Simulation summary

Crystal; Symmetry; Case; Theory; Remark; Result
reaction Al(CH3)3* → Al(CH3)2* + CH3* on Al-terminated θ-CuAl2(001) precovered with 15.7 Al per nm²; -; supercell area of 1.46 nm²; r2SCAN+rVV10//rev-vdW-DF2; "this method puts whole depositions too far uphill; the surface itself rearranges; an adsorbed state may be short-lived"; reaction energy relative to isolated adsorbed species, without coadsorbate interactions -0.26 eV
unmodified molybdenum (110); -; ordered monolayer of the amine C18H39N (R-NH2 → RNH2*, R = octadecyl); r2SCAN+rVV10 on rev-vdW-DF2 geometries; this kind of calculation missed its lab check; most favourable monolayer density in terms of energy per molecule (of 3.58, 4.09 and 4.77) 3.58 molecules/nm²
glassy InGaZnO4; -; "O atom (bonded to 1 In and 3 Zn; to 1 In and 2 Zn without the defect; 2.38 Å from the defect) at an O vacancy holding two H (charge 0; as two H on metals; the missing O was bonded to 1 In, 1 Ga and 1 Zn; nearest metals Ga at 1.8 Å, Zn at 2.2 Å, In at 2.3 Å, Zn at 2.8 Å and Ga at 3.6 Å)"; DFT-r2SCAN; "such values missed their lab check; a learned potential made the glass; includes a lasting rearrangement of the glass"; "¹⁷O NMR quadrupolar coupling parameter C_Q -3.48 MHz; electric field gradient asymmetry parameter 0.66"
rutile-type rhodium dioxide; -; -; r2SCAN+rVV10//rev-vdW-DF2; "open d shells are described poorly without a U; only collinear orders in a small cell were searched"; "M_tot per f.u. 0.73 Bohr magnetons; maximum on-site magnetic moment 0.40 Bohr magnetons"
CH3CNC on Ru(10-15); -; -; rev-vdW-DF2; this method missed its lab check; reaction energy to form it from the gases CH4, NH3 and H2 2.69 eV
reaction RhCl(PF3)2(g) + 2 O3(g) → Rh(s) + 2 POF3(g) + 1/2 Cl2(g) + 2 O2(g); -; -; ωB97M(2) with measured sublimation enthalpies; the same calculation in ωB97M-V missed its lab check; heat of reaction at 298 K (ΔH) -8.84 eV
atomic hydrogen adsorbed on iridium (111) with phosphorus preadsorbed at 5.0 atoms/nm²; -; supercell area of 1.61 nm²; rev-vdW-DF2; "this method missed its lab check on clean surfaces; the clean surface's cell may differ in width"; adsorption energy penalty vs. the clean surface (positive = weaker binding) 0.10 eV
process e⁻ + Ni(PF3)4 → Ni(PF3)3⁻ + PF3 (DEA, gas phase); -; -; PBE0-D3(BJ)//ωB97X-D3(BJ); not checked against measurements; Eth (thermochemical, 0 K) -0.18 eV
nitrogen incorporated in place of oxygen in an amorphous In-Ga-O network (In-to-Ga ratio of 1 to 1); -; on a host O site, original nearest neighbours Ga (1.84 Å), Ga (1.86 Å) and In (2.08 Å); DD-PBE0; "a learned potential made the glass; not checked against measurements, and a related check on crystals missed; one site in one model"; "incorporation energy of ½N2 into the O vacancy (initial charge 0, final charge -1, Fermi energy at the CBM, negative if exothermic) 0.10 eV; incorporation energy of ½N2 into the O vacancy (initial charge +2, final charge -1, Fermi energy at the CBM, negative if exothermic) 0.15 eV"
gaseous [VH4]2; -; -; PBE0-D3(BJ); a species has a lower, rearranged form; "dipole moment μ 2.49 D; orbital energy of the HOMO -7.31 eV; calculated HOMO-LUMO energy gap 4.19 eV; zero-point correction 143.7 kJ/mol; S°_298 328 J/(mol K); strongest infrared absorption peak, harmonic wavenumber 1679 cm⁻¹"
bare TiN(100); -; "MoO2Cl2 adsorbed on a full inhibitor layer of acetylacetone (enol) (bound by Hacac → C5H7O2* + ½ H2; 3.4 per nm²), less one molecule per cell,, 1.78 nm² cell, gas at 10 Pa"; transition-state theory on rev-vdW-DF2//r2SCAN+rVV10; "not checked against measurements; it binds more strongly between the inhibitors; the adsorbed precursor is ionized, so this holds only at about one per cell; with estimated vibrations"; log10(θ) at adsorption-desorption equilibrium for the intact molecule, 400 °C, reactions ignored -6.9
the gas-phase reaction TiH4 + H2O → TiH3(OH) + H2; -; -; ωB97M(2)//PBE0-D3(BJ); not checked against measurements; ΔH(298 K) of reaction -206.9 kJ/mol
brookite TiO2(100) (Pbca, free-standing slab, 8 cation layers); -; clean slab, indexed to a 9.2 × 5.4 × 5.1 Å bulk cell; LDA on r2SCAN+rVV10 geometries; "not checked against measurements; these methods wrongly put other TiO2 phases below rutile"; "energy relative to bulk rutile (P42/mnm) 230.9 meV per cation; parent-crystal energy referenced to the bulk P42/mnm rutile phase -31.7 meV per cation"
beta-silicon nitride; P63/m; Re dopant on a Si site, total spin moment of 1 μB in the +2 charge state and 2 μB in the +1 charge state; DFT-r2SCAN; such energies were too low in their lab check; "vertical PL energy, conduction band electron captured by the defect at q = +2 3.92 eV; vertical photoionisation energy for hole release from charge state +2 1.07 eV"
pre-reaction complex of the gas-phase oxidative addition Mo(CO)5 + SiH2Cl2 → MoH(SiHCl2)(CO)5; -; singlet state; ωB97X-D3(BJ); -; "Si–H distance (bond broken in the reaction) 1.47 Å; Mayer bond order of the reaction's scissile Si–H bond 0.95; Mo-Si internuclear distance for the bond formed in going from reactants to products 3.70 Å; bond order (Mayer) of the Mo–Si bond formed on going from reactants to products 0.00; Mo-H internuclear distance for the bond formed in going from reactants to products 3.76 Å; bond order (Mayer) of the Mo–H bond formed on going from reactants to products 0.00"
amorphous indium zinc oxide with an atomic In:Zn ratio of 1:3; -; "Zn atom (bonded to 4 O; 3.88 Å from the defect) at an O vacancy holding one H (charge -1; as H on metal; the missing O was bonded to 4 Zn; nearest metals Zn at 1.3 Å, Zn at 1.7 Å, Zn at 1.7 Å, Zn at 2.8 Å and In at 3.3 Å)"; DFT-r2SCAN; "such values missed their lab check; a learned potential made the glass; it may ionize in a larger cell; metals trap two of the electrons, and in HSE06 such forms are almost never as stable as charge +1; includes a lasting rearrangement of the glass"; "zinc-67 quadrupolar coupling C_Q 19.0 MHz; electric field gradient asymmetry parameter 0.47"